Calculated properties

Compound; Case; Functional; Remark; Result
OH-terminated amorphous SiO₂ (4.1 OH nm⁻²); reaction AlHMe2 → AlC2H6* + H* (AlHMe2 = hydridodimethylaluminium), lateral cell area: 1.45 nm²; ωB97M-V//r2SCAN+rVV10; "not checked against measurements; one patch of a glass that a learned potential made; the slab has a lower form"; energy change of reaction from isolated reactants to adsorbed products -2.20 eV
clean tungsten (110) surface; "reaction HfCp(NMe2)3 → C11H22HfN3* + H* (by C-H scission; HfCp(NMe2)3 = (cyclopentadienyl)tris(dimethylamido)hafnium) at a full inhibitor layer of benzenethiol (bound by PhSH → C6H5S* + ½ H2; 2.0 per nm²), less one molecule per cell,, 1.48 nm² periodic slab, gas held at 10 Pa"; transition-state theory on optB88-vdW//r2SCAN+rVV10; "not checked against measurements; with estimated vibrations"; "log10(net TOF / s⁻¹) at 150 °C, without competing reactions 4.1; log10(net TOF / s⁻¹) at 250 °C, without competing reactions 4.1; log10(net TOF / s⁻¹) at 350 °C, without competing reactions 4.0"
bare Ru(0001); "RuO4 adsorbed on a full inhibitor layer of octylphosphonic acid (bound by OctPO3H2 → PC8H18O3* + ½ H2; 5.7 per nm²), less one molecule per cell,, 1.57 nm² cell"; r2SCAN+rVV10; "the adsorbed precursor is ionized, so this holds only at about one per cell; the reference layer relaxed to a lower form"; "shortest distance from the molecule's O to an inhibitor's H 2.30 Å; height of the precursor's Ru relative to the undisturbed layer's topmost non-H atom -2.1 Å; sum of the Bader net atomic charges over the adsorbed molecule -0.54 e"
amorphous MoO3 with 4.1 OH per nm² (a model of molybdenum's native oxide), carrying the product of Ru(cymene)(chd) → Ru(cymene)* + chd; reaction Ru(cymene)* + H2 → Ru(H2)* + cymene, 1.46 nm² cell; r2SCAN+rVV10; "not checked against measurements; a structure isn't fully relaxed; its electronic state is in doubt; one patch of a glass that a learned potential made; the precursor's own reaction is doubtful"; reaction energy from the separated reactants to the separated products 1.54 eV
amorphous HfO₂ bearing 6.7 fluorine atoms per square nanometer; "reaction [C6H6N]H* + Ru(EtCp)2 → [C6H6N]Ru(EtCp)* + EtCpH (Ru(EtCp)2 = bis(ethylcyclopentadienyl)ruthenium) at a full inhibitor layer of aniline (bound by aniline → aniline*; 3.3 per nm²), less one molecule per cell,, lateral cell area: 1.19 nm²"; rev-vdW-DF2//r2SCAN+rVV10; "not checked against measurements; an unconfirmed saddle; one patch of a glass that a learned potential made; other bonds change too; the slab has a lower form"; "ΔE_TS (vs. separated reactants) 2.07 eV; surface reaction barrier starting from the adsorbed state 3.04 eV"
bare Cu(111); "reaction [C4H2S]H* + RuO4 → [C4H2S]ORuO2(OH)* at a full inhibitor layer of thiophene (bound by thiophene → C4H3S* + ½ H2; 4.7 per nm²), 1.48 nm² cell, gas at 10 Pa"; transition-state theory on optB88-vdW//r2SCAN+rVV10; "not checked against measurements; the adsorbed precursor is ionized, so this holds only at about one per cell; with estimated vibrations"; "log10(net TOF / s⁻¹) at 150 °C, without competing reactions 2.8; log10(net TOF / s⁻¹) at 250 °C, without competing reactions 2.3; log10(net TOF / s⁻¹) at 350 °C, without competing reactions 1.2"
clean TiN(100) surface; "reaction MoO2Cl2 → MoO2Cl* + Cl* at a full inhibitor layer of methanesulfonic acid (bound by MeSO3H → CH3SO3* + ½ H2; 5.6 per nm²), 1.78 nm² periodic slab, gas held at 10 Pa"; transition-state theory on rev-vdW-DF2//r2SCAN+rVV10; "not checked against measurements; from a constrained structure, not a true saddle; its electronic state is in doubt; the final products' energy is unknown; with estimated vibrations"; "log10(net TOF / s⁻¹) at 250 °C, without competing reactions -48.1; log10(net TOF / s⁻¹) at 400 °C, without competing reactions -37.8; log10(net TOF / s⁻¹) at 550 °C, without competing reactions -31.3"
a-Si₃N₄ slab terminated by NH₂ (4.3 nm⁻²) and NH (4.3 nm⁻²); "reaction N-H* + Hf(NMe2)4 → N-Hf(NMe2)3* + HNMe2 (Hf(NMe2)4 = tetrakis(dimethylamido)hafnium) at a full inhibitor layer of 1,2-ethanedithiol (bound by ethanedithiol + NH2* → C2H5S2* + NH3; 3.4 per nm²), less one molecule per cell,, 1.16 nm² periodic slab, gas held at 10 Pa"; transition-state theory on rev-vdW-DF2//r2SCAN+rVV10; "not checked against measurements; its edge-sharing tetrahedra may be unusually reactive; one patch of a glass that a learned potential made; the reference layer relaxed to a lower form; the slab has a lower form; with estimated vibrations"; "log10(net TOF / s⁻¹) at 150 °C, without competing reactions -22.7; log10(net TOF / s⁻¹) at 250 °C, without competing reactions -19.6; log10(net TOF / s⁻¹) at 350 °C, without competing reactions -17.5"
clean molybdenum (110) surface; "reaction C2F3O* + H2 → C2HF3O + H* at a full inhibitor layer of CF3COOH (bound by CF3COOH → C2OF3* + O* + ½ H2; 3.9 per nm²), 1.54 nm² periodic slab, gas held at 10 Pa"; transition-state theory on rev-vdW-DF2//r2SCAN+rVV10; "r2SCAN+rVV10 missed its lab check on layers' densities and losses; a lower path may exist; the loss may only thin the layer"; "log10(net TOF / s⁻¹) at 150 °C, without competing reactions -6.5; log10(net TOF / s⁻¹) at 250 °C, without competing reactions -3.7; log10(net TOF / s⁻¹) at 350 °C, without competing reactions -1.8; log10(net TOF / s⁻¹) at 450 °C, without competing reactions -0.5"
Si(100)(2×1) saturated with one OH/H pair per dimer (all OH on one side of the row); "reaction O-[C3H9Si]* + MoCl5 → O-MoCl4* + [C3H9Si]Cl at a full inhibitor layer of (dimethylamino)trimethylsilane (bound by SiMe3(NMe2) + H* → SiC3H9* + C2H7N; 3.4 per nm²), less one molecule per cell,, lateral cell area: 1.18 nm²"; optB88-vdW//r2SCAN+rVV10; not checked against measurements; "energy change of reaction from isolated reactants to adsorbed products -0.99 eV; reaction energy from the separated reactants to the separated products -0.72 eV"
monoclinic ZrO₂(1̄11), hydroxylated (4.5 bridging OH per nm²); "reaction C2H5O* + H2O → EtOH + OH* at a full inhibitor layer of ethanol (bound by EtOH + OH* → C2H5O* + H2O; 4.5 per nm²), lateral cell area: 1.33 nm²"; ωB97M-V//r2SCAN+rVV10; "r2SCAN+rVV10 missed its lab check on layers' densities and losses; a lower path may exist"; "surface reaction barrier starting from the adsorbed state 1.00 eV; ΔE_TS (vs. separated reactants) -0.23 eV"
bare TiC(100); "reaction Ru(EtCp)2 → C14H17Ru* + H* (by C-H scission; Ru(EtCp)2 = bis(ethylcyclopentadienyl)ruthenium) at a full inhibitor layer of butanethiol (bound by BuSH → C4H9S* + H*; 2.5 per nm²), less one molecule per cell,, 1.21 nm² cell"; r2SCAN+rVV10; an unconfirmed saddle; "net Bader charge of the reacting Ti atom at the TS 1.75 e; net Bader charge of the reacting H atom at the TS -0.10 e"
disordered RuO2 layer on Ru(0001), with 3.8 OH per nm² (a model of ruthenium's native oxide); "reaction C3H9OSi* + H2O → C3H10OSi + OH* at a full inhibitor layer of (dimethylamino)trimethylsilane (bound by SiMe3(NMe2) + H* → SiC3H9* + C2H7N; 2.5 per nm²), 1.57 nm² cell, gas at 10 Pa"; transition-state theory on rev-vdW-DF2//r2SCAN+rVV10; "r2SCAN+rVV10 missed its lab check on layers' densities and losses; a higher saddle may lie on the way; its electronic state is in doubt; one patch of a glass that a learned potential made"; "Arrhenius activation energy at 250 °C, relative to the adsorbed state 1.07 eV; log10[k(250 °C)/s⁻¹] for the adsorbed precursor state reacting 2.6; log10 of the reaction probability at 250 °C -8.1"
hydroxylated (0001) face of hexagonal wurtzite ZnO with OH in bridging positions at 5.6 groups per nm²; reaction Mo(CO)6 → Mo(CO)5* + CO, lateral cell area: 1.08 nm²; ωB97M-V//r2SCAN+rVV10; "not checked against measurements; the polar slab has an unscreened field"; "energy change of reaction from isolated reactants to adsorbed products -0.43 eV; reaction energy from the separated reactants to the separated products -0.18 eV; product desorption energy 0.26 eV"
amorphous Al2O3 with 7.2 OH per nm², carrying the product of O-H* + MoCp2H2 → O-MoH2(C5H5)* + CpH; reaction MoH2(C5H5)* + H2 → MoH3* + CpH, lateral cell area: 1.11 nm²; optB88-vdW//r2SCAN+rVV10; "not checked against measurements; a lower path may exist; a spin crossing wasn't calculated; one patch of a glass that a learned potential made; the slab has a lower form"; "surface reaction barrier starting from the adsorbed state 1.37 eV; ΔE_TS (vs. separated reactants) 1.24 eV"
Si₀.₅Ge₀.₅(100) with Si-OH and Ge-H on every dimer, zigzagging between the two sides of the row; "reaction O-[C3H9Si]* + MoCl5 → O-MoCl4* + [C3H9Si]Cl at a full inhibitor layer of (dimethylamino)trimethylsilane (bound by SiMe3(NMe2) + H* → SiC3H9* + C2H7N; 3.3 per nm²), less one molecule per cell,, lateral cell area: 1.22 nm²"; rev-vdW-DF2//r2SCAN+rVV10; "not checked against measurements; an electron may have moved between the precursor and the surface; one random arrangement of the alloy"; "ΔE_TS (vs. separated reactants) 1.32 eV; surface reaction barrier starting from the adsorbed state 2.32 eV"
bare Pt(111); reaction Ru(acac)2(CO)2 → Ru(acac)2(CO)* + CO* (Ru(acac)2(CO)2 = bis(acetylacetonato)dicarbonylruthenium), 1.67 nm² cell, gas at 10 Pa; transition-state theory on rev-vdW-DF2//r2SCAN+rVV10; "this method missed its lab check on sticking probabilities; its electronic state is in doubt; the adsorbed molecule has a nearly broken bond; the product can fall back, so it assumes a further step that takes 1 s; with estimated vibrations"; "log10(net TOF / s⁻¹) at 150 °C, without competing reactions 2.4; log10(net TOF / s⁻¹) at 250 °C, without competing reactions 3.7; log10(net TOF / s⁻¹) at 350 °C, without competing reactions 3.2; log10(net TOF / s⁻¹) at 450 °C, without competing reactions 1.7"
clean c-TaN(100), distorted; "MoO2Cl2 adsorbed on a full inhibitor layer of acetic acid (bound by AcOH → C2H3O2* + ½ H2; 5.2 per nm²), lateral cell area: 1.54 nm²"; optB88-vdW//r2SCAN+rVV10; "not checked against measurements; the adsorbed precursor is ionized, so this holds only at about one per cell; the ideal slab's distortion is peculiar to this cell"; molecular adsorption energy, E(surface + molecule) − E(surface) − E(molecule) -1.03 eV